Calculated properties

r2SCAN + SOC run on cubic magnesium chromium selenide MgCr4Se8 in F-43m finished: total spin magnetisation (μ₀M_spin) = 0.41 T
r2SCAN + SOC run on tetragonal yttrium iron boride Y2Fe14B in P4_2/mnm finished: total spin magnetisation (μ₀M_spin) = 1.69 T; vs expt.: saturation magnetisation 1.41 T (300 K)